Simulation summary

1. Tl2AgGaF6 (space group Fm-3m): r2SCAN+rVV10 net moment 0.0 μB per atom
2. Li3Co2Fe2O8 (space group C2/m): r2SCAN+U net moment 0.0 μB per atom
3. Na2FeSnS4 (space group I-4): r2SCAN net moment 0.5 μB per atom
4. NbSe2Br2 (space group C2/m): r2SCAN+rVV10 net moment 0.0 μB per atom
5. Na2LaAuO3 (space group P4/mmm): r2SCAN net moment 0.0 μB per atom
6. ScAu4 (space group I4/m): PBE net moment 0.0 μB per atom
7. high-pressure hexagonal Li2CO3: PBE0 net moment 0.0 μB per atom
8. LuYCl6 (space group R3): r2SCAN net moment 0.0 μB per atom
9. K4As2O7 (space group Cm): PBE net moment 0.0 μB per atom
10. Na3W2O7 (space group I4/mmm): r2SCAN+U net moment 0.0 μB per atom
11. Mn4TiO6 (space group I-4): r2SCAN+U net moment 0.0 μB per atom
12. ThUSb2As2 (space group I4/mmm): r2SCAN+rVV10 net moment 0.0 μB per atom
13. CsVI3 (space group P63/mmc): r2SCAN+U+rVV10 net moment 0.0 μB per atom
14. W3Ni3SiP2 (space group P-62m): r2SCAN net moment 0.0 μB per atom
15. Ba2NiSbO6 (space group R-3m): r2SCAN net moment 0.0 μB per atom
16. YFe2AsN (space group Cmcm): r2SCAN net moment 0.0 μB per atom